First-principles data

Ti4Si3Ge (P2/m), neutral Si vacancy (site 1 of 3), 32-atom cell | DFT (LDA) | DOS within ~0.4 eV of EF 0.658 states/eV per atom
W2AlGaB2 (C2, No. 5) | DFT-PBE | DOS within ~0.4 eV of EF 0.215 states/eV per atom
tungsten (W) | revPBE | DOS within ~0.4 eV of EF 0.473 states/eV per atom
ScZrCu2 (P4/mmm), neutral Sc-on-Cu antisite, 32-atom cell | DFT-PBEsol | DOS within ~0.4 eV of EF 1.069 states/eV per atom
Sr4Pt3AuAs4 (Pmm2, No. 25), neutral arsenic-site vacancy (site 3 of 4), 24 atoms/cell | DFT-PBE | DOS within ~0.4 eV of EF 0.462 states/eV per atom
InLiO (P4/mmm, No. 123), neutral indium-on-lithium antisite, 24 atoms/cell | rev-vdW-DF2 | DOS within ~0.4 eV of EF 0.152 states/eV per atom
ordered Sn0.125Ge0.875 (P-43m, No. 215) | DFT-r2SCAN | DOS within ~0.4 eV of EF 0.038 states/eV per atom
ordered MoGe0.5Si1.5 (Amm2, No. 38), indium dopant on a silicon site (next to 3 Ge, 5 Mo and 2 Si), In doping level: 8.33% | DFT-PBEsol | DOS within ~0.4 eV of EF 0.204 states/eV per atom
TiTaCo6 (P4/mmm, No. 123), zirconium dopant on a tantalum site, 1-in-4 replacement | DFT-PBE | DOS within ~0.4 eV of EF 1.191 states/eV per atom
SrAg4Sb2 (R-3m, No. 166) | WC | DOS within ~0.4 eV of EF 0.172 states/eV per atom
TaWB2 (R-3m, No. 166), neutral tungsten-site vacancy, 28 atoms/cell | DFT-PBE | DOS within ~0.4 eV of EF 0.298 states/eV per atom
WSiC2 (P3m1, No. 156), neutral silicon-site vacancy, 36 atoms/cell | DFT-PBEsol | DOS within ~0.4 eV of EF 0.329 states/eV per atom
TaNb2N3 (P-6m2, No. 187), carbon dopant on a nitrogen site (next to 3 Nb and 3 Ta), C doping level: 8.33% | DFT-PBE (remark: doubtful) | DOS within ~0.4 eV of EF 0.204 states/eV per atom
VZrCN (P3m1, No. 156) | DFT-r2SCAN | DOS within ~0.4 eV of EF 0.443 states/eV per atom | DOS spin polarization near EF 11.25 % | maximum site-projected spin moment 0.714 μ_B
TiVGe2Si2 (F222, No. 22), neutral vanadium-site vacancy, 36 atoms/cell | r2SCAN+rVV10+SOC | DOS within ~0.4 eV of EF 0.380 states/eV per atom
ZnSiSb2 (R3m, No. 160), silver dopant on a zinc site, 1-in-7 replacement | optB88-vdW | DOS within ~0.4 eV of EF 0.257 states/eV per atom
copper (Cu), substitutional hafnium atom, 1-in-27 replacement | DFT-PBE | DOS within ~0.4 eV of EF 0.343 states/eV per atom
NbW3S8 (Pmm2) | SCAN | DOS within ~0.4 eV of EF 0.214 states/eV per atom
Si2CGe (P3m1, No. 156) | RPBE | DOS within ~0.4 eV of EF 0.207 states/eV per atom
Be2Si2As3P (Pm, No. 6) | DFT-PBE | DOS within ~0.4 eV of EF 0.064 states/eV per atom
ThRu2 (I4_1/amd, No. 141), +1% biaxial strain in the (001) plane | DFT-r2SCAN | DOS within ~0.4 eV of EF 1.049 states/eV per atom
MnFePtNi9 (P4mm) | DFT-r2SCAN | DOS within ~0.4 eV of EF 0.839 states/eV per atom | DOS spin polarization near EF -57.95 % | maximum site-projected spin moment 3.700 μ_B
NiZnAl4 (I422, No. 97) | r2SCAN+SOC | DOS within ~0.4 eV of EF 0.353 states/eV per atom
Al3N2As (Imm2, No. 44), neutral arsenic-site vacancy, 30 atoms/cell | PBE+D3(BJ) | DOS within ~0.4 eV of EF 0.108 states/eV per atom